Simulation summary

Formula; Symmetry; Functional; Result
RbAgYCl6; C2, #5; r2SCAN+rVV10; net magnetic moment μ 0.00 μB per atom
Al6Ge5; R-3c, #167; r²SCAN; "in-plane (ab) electron effective mass 0.25 mₑ; c-axis electron effective mass 0.30 mₑ"